{"formula": "rhombohedral BaLa2Cu", "sg": "R-3m, #166", "xc": "DFT-PBEsol", "calculated bandgap [eV]": 0.0}
{"formula": "rhombohedral Bi3SbS2Te4", "sg": "R3m, #160", "case": "-3.6% biaxial strain in the (0001) plane, other dimensions held", "xc": "MACE-MPA-0+D3(BJ) (machine-learned potential)", "E_strain [meV per atom]": 25.98, "average in-plane stress (tensile positive) [GPa]": -4.108}
{"formula": "monoclinic Y2ScAlO6", "sg": "C2/m, #12", "xc": "hybrid DFT (HSE06)", "V/N [Å³ per atom]": 11}
{"formula": "r-BN", "sg": "R3m", "case": "+4.5% shear strain between [1-100] and [11-20]", "xc": "DFT (LDA)", "remark": "doubtful", "hole effective mass (harmonic mean over directions) [m_e]": 0.895}
{"formula": "CoSn2", "sg": "I4/mcm", "case": "+1% uniaxial strain along [100]", "xc": "SevenNet-0 (machine-learned potential)", "E_strain [meV per atom]": 0.330, "σ (uniaxial, tension positive) [GPa]": 0.549}
{"formula": "trigonal WCrSi4C6", "sg": "P3m1, #156", "case": "+2.4% biaxial strain in the (0001) plane", "xc": "DFT-PBEsol", "remark": "doubtful", "E_strain [meV per atom]": 18.58}
{"formula": "Hf3MnPd12", "sg": "P4/mmm", "case": "+3% shear strain between [001] and [110]", "xc": "DFT-PBEsol", "magnetic moment per atom [μB per atom]": 0.3}
{"formula": "tetragonal Nb7Ru", "sg": "I4/mmm, #139", "xc": "GFN1-xTB (tight binding)", "V/N [Å³ per atom]": 18}